Simulation summary

According to r2SCAN, interstitial hydrogen in low-density amorphous InGaZnO4 (5.53 g/cm³) (168-atom supercell, sample 1) (remark: a learned potential made the glass; the activation energy is too high, to judge by measurements) has a migration energy for long-range transport measured from the global-minimum site, charge state +1 of 1.25 eV.